Simulation summary

Y2TaSnC2 (P63/mmc) was studied in r²SCAN, where its density equals 7.95 g/cm³, its cohesive energy equals 6.47 eV/atom and its states at Fermi level equals 0.198 per eV per atom.
Rb₂Ba₂₂Si₈O₃₉ (#83) was studied in r²SCAN, where its bulk modulus equals 77 GPa.
Within r²SCANh, CsBeSiH5 (C2/m) is found to have a calculated least direct gap of 4.25 eV, a density of 2.01 g/cm³ and an energy above competing phases of 15 meV/atom.
Within r²SCAN, La₄₇Ni₁₅ZnC (lanthanum nickel zinc carbide) (#8) (remark: the magnetic order is undecided) is found to have a largest atomic moment of 0.07 μB, a magnetisation of 0.01 T and a size of the spin polarisation at Fermi level of 2 %.
Sr2LaAlO5 (Ima2) (site: Sr2) was studied in PBEsol, at the ground state's structure, where its estimated depth of Ce³⁺'s 5d level below the conduction band equals 0.86 eV.
Sc₄Hf₃WN₈ (scandium hafnium tungsten nitride) (#166) was studied in PBEsol, where its net magnetic moment equals 0.00 μB per atom.
Within r²SCAN, intermetallic MnRhZnSn (#119) (remark: the magnetic order is undecided) is found to have a net magnetic moment of 1.02 μB per atom.
Within r²SCAN, Ba₂RhH₆ (barium rhodium hydride) (#225) is found to have a formation energy of -0.65 eV per atom.
B₂O₃(110) (#60) was studied in r²SCAN, where its ionization potential equals 8.23 eV.
InSb-I (face: (0 0 1)) was studied in r²SCAN+rVV10, where its surface energy of the lowest termination of (001) equals 0.67 J/m².
Within r²SCAN+rVV10, ReN2H (P3m1) is found to have a formation energy of -0.27 eV per atom.
Within the study of doping limits (r²SCAN, against HSE06's band edges), Ba₆Cu₄Sc₃InO₁₀S₄ (#38) is found to have a n-type doping limit below the conduction-band bottom of 2.23 eV.